Lu2Cu2S5 (space group P42/m) | HSEsol | density of states within about 0.4 eV of the Fermi level 0.232 states/eV per atom
Co1 Fe1 V10 (space group I4/mmm) | GGA-PBEsol | density of states within about 0.4 eV of the Fermi level 1.101 states/eV per atom | spin polarisation near the Fermi level 2.76 % | largest spin moment on one atom 0.387 μB
Zr3Pd2Ni2Bi2Sb2 (space group Pm) | GGA-PBEsol | density of states within about 0.4 eV of the Fermi level 0.485 states/eV per atom
Pt3 Se4 Te4 V1 (space group P3m1), magnetic ordering: ferromagnetic | v2-sregTM | density of states within about 0.4 eV of the Fermi level 0.421 states/eV per atom | spin polarisation near the Fermi level 39.03 % | largest spin moment on one atom 1.582 μB
MnPtSe3S (space group Pm), spins 120° spiral | rev-vdW-DF2 | density of states within about 0.4 eV of the Fermi level 0.474 states/eV per atom | largest spin moment on one atom 2.741 μB | energy relative to the parallel start -11.44 meV per Mn atom
Hf1 O4 V1 (space group I4_1md), ε_[100] = +0.5%, uniaxial | r²SCAN | density of states within about 0.4 eV of the Fermi level 0.249 states/eV per atom | spin polarisation near the Fermi level 99.95 % | largest spin moment on one atom 1.040 μB | energy relative to the unstrained cell 0.304 meV/atom | uniaxial stress, positive in tension 2.130 GPa
Co1 Ir4 Pt3 Sr8 (space group R3m) | r²SCAN | density of states within about 0.4 eV of the Fermi level 0.595 states/eV per atom | spin polarisation near the Fermi level -11.88 % | largest spin moment on one atom 1.817 μB
Nb2 S1 Se9 Sn3 (space group P3m1), +4.5% (0001) biaxial strain, out-of-plane dimension fixed | r²SCAN+rVV10 | density of states within about 0.4 eV of the Fermi level 0.367 states/eV per atom | energy relative to the unstrained cell 43.03 meV/atom | mean in-plane stress, positive in tension 5.761 GPa
Se10 W4 Zr1 (space group P-3m1) | HSE | density of states within about 0.4 eV of the Fermi level 0.310 states/eV per atom
Fe6Co3PdNi2 (space group P4/mmm) | GGA-PBEsol | density of states within about 0.4 eV of the Fermi level 0.978 states/eV per atom | spin polarisation near the Fermi level -54.79 % | shear modulus (Hill average) 69.22 GPa | Young's modulus (Hill average) 186.4 GPa | elastic constant C11 285.4 GPa | elastic constant C12 112.7 GPa
La3Ni2N6 (space group I4/mmm), on the lattice of La3Ni2O6 | AM05 | density of states within about 0.4 eV of the Fermi level 1.006 states/eV per atom
Ba5 Ga5 Sn1 (space group P-6m2), under biaxial strain of +2.4% in the (0001) plane | r²SCAN | density of states within about 0.4 eV of the Fermi level 0.366 states/eV per atom | energy relative to the unstrained cell 5.050 meV/atom | mean in-plane stress, positive in tension 0.419 GPa